Computed values

MoTe₃O₉ (R3̄) by r2SCAN+rVV10 → magnetic moment 0.00 μ_B/atom
ZnIn₂Ga₂As₄Te (Cm) by r2SCAN+rVV10 → magnetic moment 0.00 μ_B/atom
Cs₂Bi₂V₂MoO₁₂ (Cc) by DFT (r2SCAN) → magnetic moment 0.00 μ_B/atom
VO(AsO4) (Pnma) by r2SCAN+U → magnetic moment 0.00 μ_B/atom
Ti3Cu (Pm-3n) by DFT-PBEsol → magnetic moment 0.00 μ_B/atom
ScTa₂S₆ (P3̄1m) by r2SCAN+rVV10 → magnetic moment 0.00 μ_B/atom
Ti₆PdAs (Pm3̄) by DFT (r2SCAN) → magnetic moment 0.00 μ_B/atom
NaLi₂Ba₄AgB₄S₁₂ (P2₁) by DFT (r2SCAN) → magnetic moment 0.00 μ_B/atom